First-principles data

[r²SCAN+SOC] tantalum selenide (Ta2Se3) in P2_1/m, (010) in-plane biaxial strain of -3%, no out-of-plane cell relaxation: average DOS within approximately ±0.2 eV of the Fermi level = 0.346 states/eV per atom, strain-induced change in total energy = 23.62 meV atom⁻¹, mean biaxial stress (tension positive) = -6.883 GPa
[r²SCAN+D3(BJ)-ATM] cesium beryllium phosphide (Cs4BeP2) in R-3m: frequency of the lowest Γ-point optical mode (negative values denote imaginary frequencies) = 37.49 1/cm, ⟨ε∞⟩ = 4.524, directionally averaged long-wavelength refractive index = 2.127
[PET-OMat-S (machine-learned potential)] ScZrRuPt intermetallic in F-43m (remark: without LO-TO splitting): top zone-centre optical mode = 234 1/cm
[HLE16] BaSr2S3 in Immm: ⟨ε∞⟩ = 3.843, directionally averaged long-wavelength refractive index = 1.960
[PBEsol] cobalt silicide (Co2Si) in Fm-3m (remark: without LO-TO splitting): top zone-centre optical mode = 433 1/cm
[r²SCAN+D3(BJ)+SOC] HfVSe2Te2 in P2/m: magnetic moment per atom = 0.23 μ_B/atom
[vdW-DF2] magnesium mercury germanide (Mg2HgGe) in Fm-3m: aggregate compressional wave velocity VP = 3.160 km s⁻¹, transverse elastic wave velocity in the polycrystal = 1.537 km s⁻¹, ΘD (elastic) = 182.8 K
[r²SCAN+D3(BJ)] Hf2SnS2Se4 in P3m1, -3% biaxial strain in the (0001) plane: mean atomic volume = 23.4 Å^3/atom